First-principles data

MgZr2O5 in Cmcm, no. 63 by r²SCAN → computed band gap 4.92 eV
Zn7S6Se in R3m, no. 160 by PBEsol+U → computed band gap 1.74 eV